Computed values

We ran DD-PBE0 on HSE06 geometries on carbon incorporated on the oxygen sublattice adjacent to carbon incorporated on the oxygen sublattice (CO–CO) in monoclinic zirconia (space group P2_1/c) (charge -1, spin 1/2, on the O site with 4 Zr at a mean 2.21 Å and the O site with 3 Zr at a mean 2.09 Å, about C1 symmetry, nucleus: Zr with 6 O at 2.03 to 2.51 Å and 1 C at 2.26 Å, 2.26 Å from the atom with the most spin) (remark: hardly checked against measurements for such a metal; this charge is never the stable one; the orbital term is left out, and may be large; the isotropic part lacks core polarization) and found that its axial hyperfine parameter b of ⁹¹Zr (defined by A∥ = a + 2b) is 3.56 MHz. We ran rev-vdW-DF2 on adsorbed Al(C2H5)3 on an Al3Sc(111) surface terminated by aluminum and scandium and already carrying 2.5 acetylacetonate ligands per square nanometer (2.03 nm² cell, acac: acetylacetonate) and found that its shortest Al_ads–Al_surf distance is 2.82 Å, its closest Al(ads)–Sc(surf) contact is 3.10 Å, its closest C(ads)–Sc(surf) contact is 2.71 Å, its closest H(ads)–Sc(surf) contact is 2.17 Å, its longest intra-adsorbate Al-C bond length is 2.06 Å and its length of the C–C bond in the adsorbed state is 1.54 Å. We ran ωB97M-V/SMD//B3LYP-D4 with no outer waters on the uncharged aqueous species [Pt(C2H4NO2)(OH)(H2O)] (square planar, singlet, ligand bound by 1 amine N and 1 carboxyl O; ligand, in any protonation state: glycinate) and found that its Wiberg bond index between Pt and the amine N of the ligand is 0.50, its WBI of the Pt–O bond to the ligand's carboxyl group is 0.34, its WBI of the Pt–O(hydroxide) bond is 0.50 and its Pt–OH2 Wiberg bond index is 0.29. When a Ga atom (with a share of the trapped electrons; neighbours O at 1.90, 1.93 and 1.96 Å; nearest metal Ga at 2.42 Å; 1.24 Å from the defect) at an O vacancy (charge 0; the missing O was bonded to 3 Ga; nearest metals Ga at 1.2 Å, Ga at 1.7 Å, Ga at 3.0 Å, Zn at 3.1 Å and Ga at 3.5 Å) in In-Ga-Zn oxide (amorphous, 1:4:1 metal atomic ratio) is calculated with r²SCAN (remark: such values missed their lab check; a learned potential made the glass; the sign means little, as η is near 1), the gallium-71 quadrupolar coupling C_Q is 14.4 MHz and the EFG asymmetry parameter η is 0.96.